Simulation summary

Q: What does GGA-PBEsol give for the point defect $\mathrm{N_{Ge}}$ in germanium-I (expt. lattice, q = 0, Td) (remark: the cell may be too small; may depend on the cell's size and k-points)?
A: The mean separation of the defect's nitrogen atom from 4 neighbouring germanium atoms is 2.125 angstrom.

Q: What does r²SCAN give for the point defect $\mathrm{N_{Si}}$ in zincblende Si$_{0.5}$Ge$_{0.5}$ (ordered alloy phase, tetrahedral (Td) center, charge state +1)?
A: The ⟨d(N–Ge)⟩ (defect N, 4 neighbors, 64-site cell, 1 k-point) is 2.143 angstrom and the net spin magnetic moment is 0 μB.